Simulation summary

Within optB86b-vdW on r2SCAN geometries, Be on Si's site in Mo3Si (space group Pm-3n) (remark: not checked against measurements) is found to have a solution energy (against bulk Be and bulk Si) of 0.88 eV.